First-principles data

Within hybrid DFT (HSE06), Bi₃Sr₄LiO₁₂ in Im-3m, cubic is found to have a density of 6.758 g/cm^3, a mean NN distance of 2.219 angstrom, an a-axis length of 8.330 angstrom and a mean nearest-neighbour (NN) distance of strontium for a coordination number of 12 of 2.946 angstrom.
A neutral Ca vacancy (site 1 of 2) in Pd₂Ca₃As₄ in C2/m, monoclinic (vs. pure elements, 36 atoms/cell) was studied in rev-vdW-DF2 (remark: doubtful: it includes the strain energy of another functional's geometry), where its E_form equals 3.34 eV.
Al substituting for Zn (4-fold site) in Ba2Zn3In2 in C2/m (1 in 12) was studied in optB88-vdW, where its DOS within ~0.4 eV of E_F equals 0.662 states/eV per atom.
A neutral Ta vacancy in Ta4IrCo in P4/mcc (24-atom cell, from the pure elements) was studied in PET-OMat-S (machine-learned potential), where its E_form equals 3.19 eV.
Within optPBE-vdW, Sc substituting for Ni in L12 PtNi3 in Pm-3m (1 in 24) (remark: doubtful) is found to have a total magnetic moment per cell of 14.91 μ_B.
Substitutional Pt on the Pd site in AlNi₄PdP in P4/mmm, tetragonal (1 out of 4) was studied in HSEsol, where its DOS within ~0.4 eV of E_F equals 0.135 states/eV per atom.
Within hybrid DFT (HSE06), the (10-10) surface of tantalum hemicarbide in P-31m, trigonal (slab thickness = 7.8 Å) is found to have an E_vac − E_F of 3.38 eV.
Within rVV10, PuNTe in P4/nmm, tetragonal is found to have an a-axis length of 3.976 angstrom and a c lattice constant of 7.757 angstrom.
Within rVV10, ZrTi3Pt4Si4 in Pm is found to have a DOS within ~0.4 eV of E_F of 0.429 states/eV per atom.
Within DFT (LDA), substitutional Ge on the As site in Cu₂CaAs₂ in P-3m1, trigonal (1 out of 18) is found to have a DOS within ~0.4 eV of E_F of 0.611 states/eV per atom.
Within DFT (r2SCAN), the (110) surface of ZnSr₂PAs in Cmc2₁, orthorhombic (slab thickness = 16.3 Å) is found to have an ionization potential of 2.75 eV.
Within MACE-MPA-0 (machine-learned potential), In₃Se₄ in R-3m, rhombohedral (remark: doubtful: it includes the strain energy of another functional's geometry) is found to have an E_f of -0.49 eV per atom.
The (010) surface of Ba2GeBi2 in C2/m (6.9 Å film) was studied in DFT (PBEsol), where its CBM depth below vacuum equals 2.85 eV.
Within DFT (LDA), WNbTa₂Se₈ in Pmm2, orthorhombic is found to have a DOS within ~0.4 eV of E_F of 0.595 states/eV per atom.
Substitutional Nb on the W site (site 1 of 2) in W₃O₈ in P2/c, monoclinic (1 out of 12) was studied in vdW-DF-cx (remark: doubtful: it includes the strain energy of another functional's geometry), where its substitution energy equals -2.32 eV.
Within DFT (PBEsol), a slab cut parallel to the (10-10) plane of GaMo₂C (about 8 Å thick, with indium in place of the outermost gallium) is found to have an E_vac − E_F of 4.30 eV.
Within HSE12, the (101) surface of Au₄TiMg in P4/mmm, tetragonal (slab thickness = 12.7 Å) (remark: doubtful: it includes the strain energy of another functional's geometry) is found to have a surface energy of 1.56 J/m^2.
Within hybrid DFT (HSE06), CsRbPdSe2 in C2/m is found to have a density of 5.102 g/cm^3, a mean NN distance of 2.935 angstrom, an a-axis length of 11.17 angstrom, a lattice parameter b of 7.817 angstrom, a c lattice constant of 7.662 angstrom and an angle between the a and c axes of the conventional cell of 110.0 °.
The (10-11) surface of IrRu₂O₆ in P-3m1, trigonal (slab thickness = 11.2 Å) was studied in BEEF-vdW, where its E_vac − E_F equals 6.16 eV.
In the lab, TaO2F (Pm-3m) shows an optical gap of 4.1 eV (powder, diffuse reflectance). Within DD-RSH-CAM, TaO2F in Imma is found to have a calculated largest energy gap near the Fermi level of 5.620 eV and a calculated HOMO-LUMO energy gap ΔE_HL of 5.620 eV.
Substitutional Na on the Hf site in Ir₉ZrHf₂ in P4/mmm, tetragonal (1 out of 4) was studied in vdW-DF-C09 (remark: doubtful: it includes the strain energy of another functional's geometry), where its substitution energy equals 5.62 eV.
The (110) surface of InAg₄Sc₅ in P4/mmm, tetragonal (slab thickness = 4.8 Å) was studied in hybrid DFT (HSE06), where its E_vac − E_F equals 3.69 eV.
Within DFT (r2SCAN), substitutional Co on the Sn site in A15 niobium-tin (1 out of 8) is found to have an a-axis length of 5.274 angstrom, an average nearest-neighbor distance at the 12-coordinate dopant site of 2.866 angstrom and a volumetric strain based on volume per atom of -1.707 %.
Within DFT (r2SCAN), a neutral Se antisite on the In site in ordered InTe₀.₅Se₀.₅ in R-3m, rhombohedral (28-site supercell) is found to have an average outward movement of the atoms coordinating the defect site of 0.108 angstrom and a largest displacement magnitude among host-lattice atoms of 0.205 angstrom.